DFT results

compound & space group & system & theory & remark & result \\
\hline
ZrIn2Zn & I4/mmm, tetragonal & - & HSE06 & - & Debye temperature derived from elastic moduli 323.9 K \\
LaY2NC2 & P-3m1, trigonal & +1% biaxial strain in the (0001) plane & HSE06 & - & computed bandgap energy 0.00 eV \\
Ge4C & R3m, rhombohedral & +1% biaxial strain in the (0001) plane & PBEsol & - & lowest optical-branch frequency at the BZ center (negative for an imaginary mode) 48.96 cm^-1 \\
ScYInGa & P4mm & - & HSE06 & - & electronic density of states near the Fermi level (within about 0.2 eV) 0.445 states/eV per atom; mean magnitude of the group velocity on the Fermi surface 4.721 10⁵ m/s \\
ScCoZn & Imma & - & HSE06 & - & ΔHf -0.06 eV/atom \\
Pd3Bi & Pmmn, orthorhombic & on the lattice of Pd3Sn & PET-MAD-S 1.6 (machine-learned potential) & without LO-TO splitting & highest optical phonon frequency at Γ 200 cm^-1 \\
Cd2GeSe4 & I-42m & +1.6% biaxial strain in the (001) plane & HSE06 & - & computed bandgap energy 2.27 eV \\
AcSCl & F-43m, cubic & +1% biaxial strain in the (111) plane, other dimensions held & HSE06 & - & computed bandgap energy 4.74 eV \\
B2NP & P-4m2 & +2% biaxial strain in the (001) plane & r2SCAN & - & V/N 9.0 Å³/atom \\
LaCo2In2B & P4/mmm & - & SOGGA & - & electronic density of states near the Fermi level (within about 0.2 eV) 0.587 states/eV per atom; spin polarisation near the Fermi level 21.96 %; maximum local spin moment 0.665 μ_B \\
Lu2PtAg & P4/mmm, tetragonal & - & LDA (VWN) & - & electronic density of states near the Fermi level (within about 0.2 eV) 0.574 states/eV per atom; mean magnitude of the group velocity on the Fermi surface 6.368 10⁵ m/s \\
BaO4IBr & Aea2, orthorhombic & - & SOGGA & doubtful: it includes the strain energy of another functional's geometry & ΔHf -1.02 eV/atom \\